Relaxed structures from a DFT study of the reaction O-SiHCl2* + H2O2 → O-SiHCl(OOH)* + HCl (co-reactant's ligand exchange; following O-H* + SiHCl3 → O-SiHCl2* + HCl; the grafted Si is bonded to one O of the surface) on α-cristobalite SiO2(101) with 4.9 single silanols per nm²

They can include metastable forms, forms that only their symmetry keeps from distorting, and reference structures, such as a clean host or a free molecule. Many lattices were held, and may come from another functional. Learned potentials proposed many of the starting structures, and made any amorphous part.

A slab (2 Cl, 18 H, 66 O and 33 Si atoms), relaxed in r2SCAN+rVV10 with the first 40 atoms held:
119
Lattice="12.8567 0 0 -2.0524 12.6918 0 0 0 25" pbc="T T F"
H 7.08 2.814 6
H 3.353 5.987 6
H -0.375 9.16 6
H 8.755 12.333 6
H 1.73 0.184 6.474
H 10.859 3.357 6.474
H 7.132 6.53 6.474
H 3.405 9.703 6.474
O 5.86 1.102 7.332
O 2.133 4.275 7.332
O 11.262 7.448 7.332
O 7.535 10.621 7.332
Si 6.589 2.542 7.355
Si 2.862 5.715 7.355
Si -0.866 8.888 7.355
Si 8.264 12.061 7.355
Si 2.254 0.294 7.843
O 9.266 0.518 7.774
Si 11.383 3.467 7.843
O 5.539 3.691 7.774
Si 7.656 6.64 7.843
O 1.812 6.864 7.774
Si 3.929 9.813 7.843
O 10.942 10.037 7.774
O 0 2.816 7.898
O 9.129 5.989 7.898
O 5.402 9.162 7.898
O 1.675 12.335 7.898
Si 5.232 0.017 8.345
O 2.383 1.84 8.29
Si 1.505 3.19 8.345
O 11.512 5.013 8.29
Si 10.634 6.363 8.345
O 7.785 8.186 8.29
Si 6.907 9.536 8.345
O 4.058 11.358 8.29
O 7.806 2.577 8.414
O 4.078 5.75 8.414
O 0.351 8.923 8.414
O 9.48 12.096 8.414
Si 9.111 1.723 8.847
Si 5.377 4.889 8.85
O 10.409 2.68 8.863
O 6.676 5.851 8.864
Si 1.651 8.061 8.85
O 2.95 9.024 8.868
Si 10.779 11.238 8.853
O -0.771 12.19 8.867
O 5.216 0.633 9.842
O 1.533 3.879 9.795
O 10.703 7.032 9.805
O 6.866 10.164 9.845
O 8.962 1.151 10.35
O 5.207 4.26 10.329
O 1.474 7.435 10.33
O 10.557 10.678 10.35
O 0.221 2.153 11.238
O 9.197 5.4 11.176
Si 10.014 6.796 11.235
Si 4.627 0.459 11.335
Si 0.908 3.619 11.251
Si 6.286 9.985 11.344
O 5.449 8.6 11.411
O 1.791 11.738 11.432
O 9.014 8.021 11.541
O -0.17 4.772 11.598
O 3.615 1.668 11.692
Si 5.735 4.514 11.84
O 5.325 11.216 11.77
Si 9.51 1.432 11.851
Si 1.964 7.639 11.858
Si 11.098 10.857 11.867
O -0.289 10.205 11.998
O 10.97 0.798 12.094
O 7.206 3.898 12.082
O 5.87 6.1 12.103
O 3.43 7.011 12.117
O 9.644 3.008 12.168
O 2.104 9.215 12.179
O 2.105 3.74 12.323
Si 8.74 4.337 12.315
O -1.595 12.414 12.269
O 5.846 0.54 12.393
Si 12.524 1.128 12.375
O 11.16 6.785 12.377
Si 4.969 7.405 12.39
O 7.501 9.983 12.408
Si 1.233 10.556 12.383
Si -0.386 5.907 12.739
Si 8.804 9.088 12.745
O 8.458 0.726 12.846
Si 3.381 2.856 12.777
O 0.901 6.886 12.821
Si 5.131 12.437 12.82
O 4.699 3.794 12.853
O 10.082 10.076 12.854
O -0.116 1.816 13.832
O 8.952 5.024 13.779
O 5.145 7.817 13.96
O 1.376 10.969 13.957
H 9.847 4.957 14.144
O 8.48 8.291 14.123
H 0.795 1.834 14.167
O 2.896 2.295 14.214
O -0.757 5.205 14.16
H 8.804 7.385 14.205
H 6.039 8.042 14.259
O 4.919 11.953 14.344
H -0.333 4.366 14.375
H 2.105 10.48 14.413
H 3.411 1.721 14.801
O 3.561 9.96 15.076
H 1.197 12.032 15.202
H 4.002 8.173 15.344
Si 4.762 10.988 15.613
O 3.482 8.775 15.922
Cl 6.484 9.976 15.98
Cl 3.43 0.075 16.293
H 4.382 11.715 16.821

A slab (2 Cl, 18 H, 66 O and 33 Si atoms), relaxed in r2SCAN+rVV10 with the first 40 atoms held:
119
Lattice="12.8567 0 0 -2.0524 12.6918 0 0 0 25" pbc="T T F"
H 7.08 2.814 6
H 3.353 5.987 6
H -0.375 9.16 6
H 8.755 12.333 6
H 1.73 0.184 6.474
H 10.859 3.357 6.474
H 7.132 6.53 6.474
H 3.405 9.703 6.474
O 5.86 1.102 7.332
O 2.133 4.275 7.332
O 11.262 7.448 7.332
O 7.535 10.621 7.332
Si 6.589 2.542 7.355
Si 2.862 5.715 7.355
Si -0.866 8.888 7.355
Si 8.264 12.061 7.355
Si 2.254 0.294 7.843
O 9.266 0.518 7.774
Si 11.383 3.467 7.843
O 5.539 3.691 7.774
Si 7.656 6.64 7.843
O 1.812 6.864 7.774
Si 3.929 9.813 7.843
O 10.942 10.037 7.774
O 0 2.816 7.898
O 9.129 5.989 7.898
O 5.402 9.162 7.898
O 1.675 12.335 7.898
Si 5.232 0.017 8.345
O 2.383 1.84 8.29
Si 1.505 3.19 8.345
O 11.512 5.013 8.29
Si 10.634 6.363 8.345
O 7.785 8.186 8.29
Si 6.907 9.536 8.345
O 4.058 11.358 8.29
O 7.806 2.577 8.414
O 4.078 5.75 8.414
O 0.351 8.923 8.414
O 9.48 12.096 8.414
Si 1.646 8.063 8.848
Si 9.111 1.721 8.852
O 10.411 2.678 8.865
Si 5.379 4.892 8.854
O 6.679 5.85 8.865
O 2.951 9.02 8.87
Si 10.778 11.238 8.851
O -0.77 12.188 8.868
O 1.538 3.858 9.807
O 10.684 7.022 9.812
O 6.917 10.169 9.833
O 5.223 0.605 9.854
O 1.417 7.471 10.333
O 10.551 10.673 10.346
O 8.954 1.154 10.356
O 5.206 4.307 10.352
O 0.211 2.104 11.22
O 9.223 5.347 11.192
Si 10.013 6.759 11.249
Si 4.643 0.42 11.348
Si 0.901 3.569 11.254
O 5.471 8.548 11.295
Si 6.295 9.946 11.305
O 1.79 11.702 11.458
O -0.182 4.715 11.605
O 8.997 7.961 11.587
O 3.638 1.634 11.694
O 5.312 11.172 11.677
Si 9.487 1.391 11.87
Si 5.717 4.532 11.876
Si 1.931 7.614 11.857
Si 11.078 10.831 11.867
O 3.413 6.994 12.005
O -0.309 10.167 11.995
O 10.957 0.77 12.098
O 7.188 3.914 12.108
O 9.601 2.959 12.233
O 5.839 6.108 12.219
O 2.08 3.662 12.35
Si 8.731 4.314 12.347
Si 4.928 7.431 12.332
O 2.066 9.174 12.279
O -1.603 12.383 12.29
O 5.851 0.458 12.419
Si 12.51 1.097 12.372
O 11.175 6.754 12.375
O 7.468 9.926 12.412
Si 1.205 10.528 12.396
Si -0.391 5.853 12.744
O 8.451 0.635 12.847
Si 3.383 2.812 12.789
O 0.911 6.816 12.822
Si 8.783 9.052 12.77
O 10.054 10.056 12.843
Si 5.137 12.328 12.801
O 4.676 3.781 12.859
O -0.125 1.804 13.822
O 8.945 5.022 13.799
O 4.948 8.028 13.851
O 1.327 10.95 13.984
H 0.783 1.804 14.164
O 2.95 2.203 14.225
H 9.842 4.968 14.163
O -0.767 5.153 14.163
O 8.493 8.308 14.177
O 4.994 11.643 14.248
H 8.725 7.374 14.253
H 5.776 8.315 14.269
H 1.363 11.886 14.261
H -0.385 4.287 14.351
H 3.604 1.706 14.751
H 3.781 8.58 14.948
H 2.34 10.507 14.979
O 3.1 8.794 15.641
Cl 4.783 0.225 15.695
O 3.085 10.249 15.66
Si 4.546 11.3 15.756
Cl 5.879 9.74 16.222
H 4.889 12.12 16.911

A slab (2 Cl, 18 H, 66 O and 33 Si atoms), relaxed in r2SCAN+rVV10 with the first 40 atoms held:
119
Lattice="12.8567 0 0 -2.0524 12.6918 0 0 0 25" pbc="T T F"
H 7.08 2.814 6
H 3.353 5.987 6
H -0.375 9.16 6
H 8.755 12.333 6
H 1.73 0.184 6.474
H 10.859 3.357 6.474
H 7.132 6.53 6.474
H 3.405 9.703 6.474
O 5.86 1.102 7.332
O 2.133 4.275 7.332
O 11.262 7.448 7.332
O 7.535 10.621 7.332
Si 6.589 2.542 7.355
Si 2.862 5.715 7.355
Si -0.866 8.888 7.355
Si 8.264 12.061 7.355
Si 2.254 0.294 7.843
O 9.266 0.518 7.774
Si 11.383 3.467 7.843
O 5.539 3.691 7.774
Si 7.656 6.64 7.843
O 1.812 6.864 7.774
Si 3.929 9.813 7.843
O 10.942 10.037 7.774
O 0 2.816 7.898
O 9.129 5.989 7.898
O 5.402 9.162 7.898
O 1.675 12.335 7.898
Si 5.232 0.017 8.345
O 2.383 1.84 8.29
Si 1.505 3.19 8.345
O 11.512 5.013 8.29
Si 10.634 6.363 8.345
O 7.785 8.186 8.29
Si 6.907 9.536 8.345
O 4.058 11.358 8.29
O 7.806 2.577 8.414
O 4.078 5.75 8.414
O 0.351 8.923 8.414
O 9.48 12.096 8.414
Si 1.647 8.063 8.848
Si 9.111 1.721 8.852
O 10.409 2.679 8.864
Si 5.379 4.892 8.854
O 6.678 5.851 8.864
O 2.951 9.02 8.87
Si 10.778 11.238 8.851
O -0.77 12.187 8.867
O 1.534 3.861 9.806
O 10.681 7.025 9.811
O 6.916 10.171 9.832
O 5.221 0.605 9.853
O 1.422 7.47 10.333
O 10.553 10.669 10.345
O 8.954 1.152 10.355
O 5.209 4.307 10.352
O 0.202 2.115 11.224
O 9.219 5.354 11.193
Si 10.009 6.766 11.248
Si 4.638 0.427 11.348
Si 0.896 3.578 11.254
O 5.466 8.556 11.297
Si 6.291 9.954 11.302
O 1.785 11.709 11.461
O -0.184 4.728 11.603
O 8.993 7.97 11.584
O 3.635 1.643 11.693
O 5.309 11.182 11.67
Si 9.488 1.393 11.869
Si 5.718 4.535 11.876
Si 1.933 7.62 11.858
Si 11.078 10.834 11.867
O 3.413 7 12.014
O -0.31 10.168 12.002
O 10.956 0.769 12.099
O 7.189 3.918 12.111
O 9.602 2.962 12.225
O 5.842 6.113 12.211
O 2.077 3.672 12.347
Si 8.733 4.317 12.347
Si 4.931 7.435 12.332
O 2.068 9.18 12.274
O -1.601 12.387 12.28
O 5.847 0.466 12.417
Si 12.51 1.1 12.373
O 11.171 6.765 12.374
O 7.464 9.937 12.41
Si 1.205 10.532 12.399
Si -0.394 5.865 12.742
O 8.449 0.641 12.847
Si 3.379 2.821 12.788
O 0.908 6.826 12.822
Si 8.778 9.061 12.766
O 10.051 10.061 12.843
Si 5.134 12.335 12.796
O 4.673 3.789 12.857
O -0.124 1.797 13.826
O 8.952 5.019 13.801
O 4.964 8.027 13.854
O 1.332 10.947 13.988
H 0.783 1.796 14.172
O 2.943 2.214 14.224
H 9.85 4.961 14.162
O -0.775 5.17 14.162
O 8.474 8.318 14.172
O 4.989 11.643 14.239
H 8.744 7.397 14.27
H 5.802 8.296 14.263
H 1.378 11.882 14.275
H -0.357 4.329 14.382
H 3.592 1.707 14.747
H 3.794 8.582 14.948
H 2.349 10.503 14.971
O 3.118 8.796 15.646
Cl 4.765 0.233 15.683
O 3.094 10.251 15.657
Si 4.554 11.3 15.75
Cl 5.894 9.76 16.231
H 4.872 12.137 16.899

A slab (2 Cl, 18 H, 66 O and 33 Si atoms), relaxed in r2SCAN+rVV10 with the first 40 atoms held:
119
Lattice="12.8567 0 0 -2.0524 12.6918 0 0 0 25" pbc="T T F"
H 7.08 2.814 6
H 3.353 5.987 6
H -0.375 9.16 6
H 8.755 12.333 6
H 1.73 0.184 6.474
H 10.859 3.357 6.474
H 7.132 6.53 6.474
H 3.405 9.703 6.474
O 5.86 1.102 7.332
O 2.133 4.275 7.332
O 11.262 7.448 7.332
O 7.535 10.621 7.332
Si 6.589 2.542 7.355
Si 2.862 5.715 7.355
Si -0.866 8.888 7.355
Si 8.264 12.061 7.355
Si 2.254 0.294 7.843
O 9.266 0.518 7.774
Si 11.383 3.467 7.843
O 5.539 3.691 7.774
Si 7.656 6.64 7.843
O 1.812 6.864 7.774
Si 3.929 9.813 7.843
O 10.942 10.037 7.774
O 0 2.816 7.898
O 9.129 5.989 7.898
O 5.402 9.162 7.898
O 1.675 12.335 7.898
Si 5.232 0.017 8.345
O 2.383 1.84 8.29
Si 1.505 3.19 8.345
O 11.512 5.013 8.29
Si 10.634 6.363 8.345
O 7.785 8.186 8.29
Si 6.907 9.536 8.345
O 4.058 11.358 8.29
O 7.806 2.577 8.414
O 4.078 5.75 8.414
O 0.351 8.923 8.414
O 9.48 12.096 8.414
Si 9.108 1.721 8.845
Si 10.774 11.238 8.849
O 10.41 2.677 8.866
Si 5.379 4.892 8.852
O 6.679 5.85 8.866
Si 1.651 8.064 8.86
O 2.953 9.023 8.866
O -0.772 12.186 8.869
O 5.273 0.636 9.835
O 1.539 3.808 9.839
O 10.664 7.022 9.814
O 6.901 10.179 9.827
O 8.924 1.139 10.338
O 5.205 4.296 10.345
O 10.506 10.676 10.338
O 1.476 7.49 10.361
O 9.209 5.346 11.201
Si 4.606 0.408 11.28
O 0.117 2.118 11.256
Si 0.885 3.545 11.288
Si 9.995 6.761 11.254
O 5.482 8.538 11.303
Si 6.271 9.951 11.293
O 1.735 11.705 11.28
O 3.603 1.635 11.591
O -0.136 4.745 11.634
O 8.972 7.958 11.603
O 5.263 11.161 11.66
Si 9.437 1.374 11.853
Si 5.709 4.524 11.868
Si 1.943 7.69 11.906
O -0.337 10.17 11.934
Si 11.052 10.826 11.852
O 10.889 0.712 12.088
O 7.178 3.904 12.117
O 3.419 7.08 12.143
O 9.587 2.94 12.208
O 5.817 6.093 12.215
Si 8.726 4.3 12.348
O 2.044 9.261 12.274
Si 1.165 10.605 12.329
O -1.639 12.38 12.284
O 5.754 0.421 12.423
Si 12.433 1.071 12.375
O 2.038 3.542 12.431
O 11.16 6.76 12.373
Si 4.966 7.453 12.394
O 7.46 9.977 12.386
O 8.363 0.653 12.818
Si 3.404 2.743 12.757
O 4.663 3.751 12.837
Si -0.382 5.897 12.752
O 0.893 6.882 12.831
Si 8.749 9.077 12.756
O 10.044 10.045 12.846
Si 5.068 12.315 12.771
O 8.953 4.976 13.811
O 1.255 11.197 13.844
O -0.253 1.742 13.85
O 5.154 8.038 13.9
H 1.086 12.133 14.005
H 9.862 4.948 14.148
O 3.164 1.979 14.181
O -0.779 5.208 14.173
H 6.052 8.207 14.219
O 8.367 8.367 14.167
O 4.923 11.656 14.24
H 0.596 1.618 14.29
H -0.312 4.408 14.437
H 8.748 7.503 14.362
H 3.913 1.86 14.777
H 3.605 8.368 14.95
H 2.135 10.23 15.182
O 2.69 8.42 15.28
O 2.69 9.767 15.835
Si 4.993 12.125 15.786
H 7.972 0.56 15.947
Cl 5.194 0.122 16.362
Cl 5.605 10.597 16.949

A slab (2 Cl, 18 H, 66 O and 33 Si atoms), relaxed in r2SCAN+rVV10 with the first 40 atoms held:
119
Lattice="12.8567 0 0 -2.0524 12.6918 0 0 0 25" pbc="T T F"
H 7.08 2.814 6
H 3.353 5.987 6
H -0.375 9.16 6
H 8.755 12.333 6
H 1.73 0.184 6.474
H 10.859 3.357 6.474
H 7.132 6.53 6.474
H 3.405 9.703 6.474
O 5.86 1.102 7.332
O 2.133 4.275 7.332
O 11.262 7.448 7.332
O 7.535 10.621 7.332
Si 6.589 2.542 7.355
Si 2.862 5.715 7.355
Si -0.866 8.888 7.355
Si 8.264 12.061 7.355
Si 2.254 0.294 7.843
O 9.266 0.518 7.774
Si 11.383 3.467 7.843
O 5.539 3.691 7.774
Si 7.656 6.64 7.843
O 1.812 6.864 7.774
Si 3.929 9.813 7.843
O 10.942 10.037 7.774
O 0 2.816 7.898
O 9.129 5.989 7.898
O 5.402 9.162 7.898
O 1.675 12.335 7.898
Si 5.232 0.017 8.345
O 2.383 1.84 8.29
Si 1.505 3.19 8.345
O 11.512 5.013 8.29
Si 10.634 6.363 8.345
O 7.785 8.186 8.29
Si 6.907 9.536 8.345
O 4.058 11.358 8.29
O 7.806 2.577 8.414
O 4.078 5.75 8.414
O 0.351 8.923 8.414
O 9.48 12.096 8.414
Si 9.101 1.721 8.844
Si 5.381 4.893 8.847
O 10.411 2.667 8.868
O 6.68 5.851 8.865
Si 1.65 8.063 8.86
O 2.954 9.018 8.866
Si 10.779 11.243 8.852
O -0.77 12.189 8.869
O 5.268 0.636 9.835
O 1.56 3.789 9.846
O 10.678 7.015 9.817
O 6.917 10.166 9.833
O 8.847 1.149 10.329
O 5.209 4.29 10.333
O 1.448 7.486 10.356
O 10.552 10.722 10.369
O 0.142 2.062 11.229
O 9.252 5.299 11.19
Si 4.631 0.356 11.289
Si 0.908 3.492 11.289
Si 10.025 6.72 11.257
O 5.488 8.503 11.279
Si 6.282 9.911 11.294
O 1.837 11.61 11.257
O 3.598 1.552 11.632
O -0.129 4.681 11.627
O 8.993 7.906 11.619
O 5.283 11.126 11.664
Si 9.407 1.342 11.831
O 10.863 0.662 11.935
Si 5.718 4.508 11.854
Si 1.939 7.651 11.896
Si 11.052 10.844 11.898
O 7.191 3.891 12.095
O 3.42 7.042 12.086
O -0.32 10.251 12.056
O 9.584 2.897 12.23
O 5.822 6.072 12.22
Si 8.737 4.27 12.339
O 2.019 9.204 12.321
O 5.795 0.411 12.414
Si 12.355 1.093 12.361
O 2.047 3.479 12.446
O 11.195 6.714 12.373
Si 4.957 7.43 12.383
O 7.469 9.917 12.392
Si 1.226 10.607 12.386
O -1.727 12.381 12.454
O 8.391 0.596 12.837
Si 3.425 2.699 12.762
O 4.676 3.716 12.802
Si -0.362 5.826 12.753
O 0.914 6.815 12.834
Si 8.762 9.025 12.767
Si 5.082 12.276 12.778
O 10.049 10.01 12.854
O 12.393 1.883 13.775
O 8.959 4.969 13.796
O 1.439 11.341 13.806
O 5.109 8.031 13.876
H 9.863 4.928 14.143
O 3.272 2.016 14.243
H -0.469 4.174 14.247
O -0.735 5.101 14.163
H 6.003 8.161 14.218
O 8.425 8.313 14.188
O 4.92 11.589 14.229
H 8.717 7.402 14.308
H 0.709 11.462 14.439
H -1.384 12.002 14.448
H 0.068 1.502 14.513
H 4.086 1.64 14.615
H 2.045 1.102 15.044
O -0.817 12.042 15.242
O 1.237 0.775 15.516
Si 4.531 11.666 15.784
Cl 5.599 0.749 16.156
Cl 3.346 10.122 16.313
H 5.733 11.671 16.621

A slab (2 Cl, 18 H, 66 O and 33 Si atoms), relaxed in r2SCAN+rVV10 with the first 40 atoms held:
119
Lattice="12.8567 0 0 -2.0524 12.6918 0 0 0 25" pbc="T T F"
H 7.08 2.814 6
H 3.353 5.987 6
H -0.375 9.16 6
H 8.755 12.333 6
H 1.73 0.184 6.474
H 10.859 3.357 6.474
H 7.132 6.53 6.474
H 3.405 9.703 6.474
O 5.86 1.102 7.332
O 2.133 4.275 7.332
O 11.262 7.448 7.332
O 7.535 10.621 7.332
Si 6.589 2.542 7.355
Si 2.862 5.715 7.355
Si -0.866 8.888 7.355
Si 8.264 12.061 7.355
Si 2.254 0.294 7.843
O 9.266 0.518 7.774
Si 11.383 3.467 7.843
O 5.539 3.691 7.774
Si 7.656 6.64 7.843
O 1.812 6.864 7.774
Si 3.929 9.813 7.843
O 10.942 10.037 7.774
O 0 2.816 7.898
O 9.129 5.989 7.898
O 5.402 9.162 7.898
O 1.675 12.335 7.898
Si 5.232 0.017 8.345
O 2.383 1.84 8.29
Si 1.505 3.19 8.345
O 11.512 5.013 8.29
Si 10.634 6.363 8.345
O 7.785 8.186 8.29
Si 6.907 9.536 8.345
O 4.058 11.358 8.29
O 7.806 2.577 8.414
O 4.078 5.75 8.414
O 0.351 8.923 8.414
O 9.48 12.096 8.414
Si 9.109 1.723 8.846
O 10.409 2.678 8.865
Si 5.378 4.893 8.854
O 6.679 5.85 8.865
Si 1.65 8.063 8.854
O 2.954 9.019 8.867
Si 10.779 11.237 8.855
O -0.774 12.191 8.866
O 5.256 0.636 9.836
O 1.535 3.838 9.821
O 10.664 7.015 9.818
O 6.901 10.166 9.834
O 8.937 1.151 10.346
O 1.447 7.466 10.34
O 5.192 4.32 10.355
O 10.558 10.671 10.351
O 0.111 2.14 11.221
O 9.146 5.379 11.198
Si 9.967 6.775 11.247
Si 4.579 0.407 11.281
Si 0.862 3.576 11.258
O 5.447 8.545 11.309
Si 6.253 9.951 11.294
O 1.709 11.706 11.274
O 3.585 1.642 11.595
O -0.19 4.758 11.586
O 8.965 7.996 11.575
O 5.257 11.177 11.642
Si 9.427 1.412 11.866
Si 5.661 4.535 11.892
Si 1.907 7.679 11.881
Si 11.06 10.856 11.882
O 10.882 0.781 12.144
O 7.133 3.924 12.147
O 3.378 7.053 12.118
O -0.332 10.22 12.07
O 9.547 2.982 12.216
O 2.046 9.249 12.22
O 5.777 6.105 12.262
O -1.667 12.419 12.277
O 5.741 0.428 12.414
Si 12.44 1.122 12.375
O 2.017 3.615 12.392
Si 8.677 4.335 12.352
O 11.112 6.75 12.388
Si 4.909 7.459 12.388
O 7.425 9.97 12.407
Si 1.204 10.621 12.38
Si 3.341 2.753 12.749
Si -0.419 5.886 12.729
O 8.349 0.674 12.818
O 4.608 3.757 12.844
O 0.846 6.884 12.808
Si 8.74 9.09 12.751
O 10.012 10.083 12.846
Si 5.057 12.334 12.751
O -0.179 1.829 13.827
O 8.917 5.026 13.811
O 1.436 11.274 13.841
O 5.046 8.091 13.893
H 9.828 4.991 14.14
O -0.759 5.157 14.148
H 0.728 1.78 14.166
O 2.987 2.028 14.163
H 5.941 8.27 14.218
O 8.395 8.339 14.152
O 4.929 11.655 14.219
H -0.418 4.261 14.272
H 8.706 7.432 14.261
H 3.431 1.197 14.372
H 1.988 10.731 14.446
H 3.779 9.115 14.725
O 2.064 8.375 15.025
O 3.005 9.464 15.223
Si 5.313 11.932 15.763
H 8.387 0.282 15.903
H 2.136 7.914 15.874
Cl 6.025 10.196 16.552
Cl 3.638 12.507 16.762

A slab (2 Cl, 18 H, 66 O and 33 Si atoms), relaxed in r2SCAN+rVV10 with the first 40 atoms held:
119
Lattice="12.8567 0 0 -2.0524 12.6918 0 0 0 25" pbc="T T F"
H 7.08 2.814 6
H 3.353 5.987 6
H -0.375 9.16 6
H 8.755 12.333 6
H 1.73 0.184 6.474
H 10.859 3.357 6.474
H 7.132 6.53 6.474
H 3.405 9.703 6.474
O 5.86 1.102 7.332
O 2.133 4.275 7.332
O 11.262 7.448 7.332
O 7.535 10.621 7.332
Si 6.589 2.542 7.355
Si 2.862 5.715 7.355
Si -0.866 8.888 7.355
Si 8.264 12.061 7.355
Si 2.254 0.294 7.843
O 9.266 0.518 7.774
Si 11.383 3.467 7.843
O 5.539 3.691 7.774
Si 7.656 6.64 7.843
O 1.812 6.864 7.774
Si 3.929 9.813 7.843
O 10.942 10.037 7.774
O 0 2.816 7.898
O 9.129 5.989 7.898
O 5.402 9.162 7.898
O 1.675 12.335 7.898
Si 5.232 0.017 8.345
O 2.383 1.84 8.29
Si 1.505 3.19 8.345
O 11.512 5.013 8.29
Si 10.634 6.363 8.345
O 7.785 8.186 8.29
Si 6.907 9.536 8.345
O 4.058 11.358 8.29
O 7.806 2.577 8.414
O 4.078 5.75 8.414
O 0.351 8.923 8.414
O 9.48 12.096 8.414
Si 9.105 1.721 8.847
Si 5.383 4.894 8.848
Si 10.774 11.237 8.845
O 10.411 2.671 8.866
O 6.68 5.854 8.862
Si 1.65 8.065 8.855
O 2.954 9.022 8.867
O -0.773 12.186 8.871
O 5.221 0.628 9.844
O 1.554 3.795 9.843
O 10.691 7.023 9.813
O 6.937 10.173 9.829
O 8.893 1.152 10.343
O 5.229 4.301 10.337
O 10.513 10.64 10.322
O 1.457 7.499 10.358
O 9.294 5.297 11.19
Si 4.618 0.411 11.326
O 0.153 2.13 11.313
Si 0.941 3.545 11.314
Si 10.041 6.732 11.253
O 5.487 8.533 11.269
Si 6.303 9.926 11.289
O 1.787 11.68 11.368
O -0.093 4.747 11.636
O 8.989 7.904 11.605
O 5.313 11.151 11.645
O 3.618 1.613 11.712
Si 9.468 1.346 11.843
Si 11.061 10.789 11.831
Si 5.75 4.541 11.853
Si 1.973 7.667 11.886
O -0.32 10.143 11.925
O 10.921 0.667 11.978
O 7.222 3.913 12.088
O 3.445 7.042 12.067
O 9.617 2.902 12.246
O 5.876 6.114 12.194
Si 8.769 4.276 12.34
O 2.08 9.23 12.309
O -1.629 12.339 12.259
O 5.832 0.434 12.397
Si 12.449 1.034 12.364
O 2.094 3.576 12.445
O 11.205 6.754 12.375
Si 4.979 7.446 12.367
O 7.477 9.914 12.402
Si 1.172 10.561 12.359
O 8.44 0.599 12.846
Si 3.457 2.78 12.843
O 4.706 3.801 12.82
Si -0.339 5.889 12.757
O 0.937 6.878 12.848
Si 8.777 9.02 12.761
O 10.064 10.005 12.834
Si 5.116 12.305 12.752
O 8.99 4.983 13.795
O -0.24 1.644 13.858
O 5.092 8.053 13.864
O 1.083 11.156 13.885
H 9.896 4.944 14.139
O -0.721 5.201 14.184
H 5.971 8.209 14.231
O 8.463 8.292 14.178
O 4.898 11.615 14.2
O 3.442 2.217 14.345
H 8.717 7.364 14.258
H -0.244 4.401 14.435
H 0.027 0.981 14.519
H 1.842 11.045 14.475
H 2.774 1.625 14.717
H -0.359 11.826 14.727
O -1.012 12.248 15.336
Si 4.983 11.488 15.791
O 1.865 0.584 15.94
Cl 6.408 10.15 16.322
Cl 3.157 10.794 16.44
H 7.293 0.077 16.454
H 2.178 0.148 16.745

A slab (2 Cl, 18 H, 66 O and 33 Si atoms), relaxed in r2SCAN+rVV10 with the first 40 atoms held:
119
Lattice="12.8567 0 0 -2.0524 12.6918 0 0 0 25" pbc="T T F"
H 7.08 2.814 6
H 3.353 5.987 6
H -0.375 9.16 6
H 8.755 12.333 6
H 1.73 0.184 6.474
H 10.859 3.357 6.474
H 7.132 6.53 6.474
H 3.405 9.703 6.474
O 5.86 1.102 7.332
O 2.133 4.275 7.332
O 11.262 7.448 7.332
O 7.535 10.621 7.332
Si 6.589 2.542 7.355
Si 2.862 5.715 7.355
Si -0.866 8.888 7.355
Si 8.264 12.061 7.355
Si 2.254 0.294 7.843
O 9.266 0.518 7.774
Si 11.383 3.467 7.843
O 5.539 3.691 7.774
Si 7.656 6.64 7.843
O 1.812 6.864 7.774
Si 3.929 9.813 7.843
O 10.942 10.037 7.774
O 0 2.816 7.898
O 9.129 5.989 7.898
O 5.402 9.162 7.898
O 1.675 12.335 7.898
Si 5.232 0.017 8.345
O 2.383 1.84 8.29
Si 1.505 3.19 8.345
O 11.512 5.013 8.29
Si 10.634 6.363 8.345
O 7.785 8.186 8.29
Si 6.907 9.536 8.345
O 4.058 11.358 8.29
O 7.806 2.577 8.414
O 4.078 5.75 8.414
O 0.351 8.923 8.414
O 9.48 12.096 8.414
Si 9.101 1.72 8.842
Si 5.382 4.893 8.848
O 10.411 2.667 8.868
O 6.68 5.853 8.866
Si 1.652 8.066 8.854
O 2.954 9.023 8.867
Si 10.777 11.237 8.854
O -0.773 12.191 8.868
O 5.255 0.644 9.837
O 1.515 3.8 9.84
O 10.694 7.017 9.817
O 6.928 10.181 9.825
O 8.844 1.135 10.32
O 5.224 4.291 10.34
O 10.562 10.661 10.347
O 1.477 7.491 10.354
O 9.313 5.29 11.203
Si 4.647 0.395 11.307
Si 0.928 3.568 11.325
Si 10.056 6.726 11.265
O 5.528 8.504 11.265
Si 6.313 9.915 11.29
O 1.796 11.682 11.303
O 0.225 2.119 11.407
O 9 7.894 11.621
O 3.641 1.6 11.693
O -0.106 4.753 11.682
O 5.296 11.111 11.675
O 10.926 0.631 11.833
Si 9.471 1.314 11.799
Si 5.782 4.514 11.846
Si 1.996 7.672 11.88
Si 11.101 10.81 11.868
O -0.278 10.171 11.985
O 7.25 3.886 12.064
O 3.469 7.045 12.077
O 9.64 2.867 12.199
O 5.886 6.079 12.203
Si 8.802 4.239 12.331
O 2.108 9.233 12.294
O -1.627 12.357 12.318
O 5.841 0.423 12.404
Si 12.396 1.018 12.388
O 2.155 3.671 12.384
O 11.212 6.754 12.394
Si 5.009 7.428 12.368
O 7.503 9.929 12.383
Si 1.236 10.591 12.362
O 8.462 0.569 12.824
Si 3.458 2.799 12.758
O 4.762 3.74 12.836
Si -0.324 5.91 12.804
O 0.964 6.89 12.847
Si 8.795 9.033 12.756
O 10.093 9.994 12.839
Si 5.128 12.288 12.761
O 9.017 4.901 13.805
O 1.369 11.291 13.824
O 12.189 1.576 13.881
O 5.17 8.028 13.864
H 9.913 4.834 14.167
H 6.075 8.144 14.187
O 8.431 8.334 14.182
O 4.95 11.627 14.234
O 3.11 2.227 14.253
O -0.665 5.284 14.256
H 8.79 7.452 14.34
H 3.674 1.539 14.631
H 0.004 1.714 14.56
H 1.589 10.73 14.576
H 0.011 4.748 14.714
H 2.02 3.28 15.115
O 1.313 3.758 15.614
Si 4.509 11.732 15.764
Cl 5.521 0.781 16.09
O 0.558 2.631 16.127
Cl 3.301 10.162 16.257
H 5.659 11.724 16.669
H 0.955 2.512 17.001
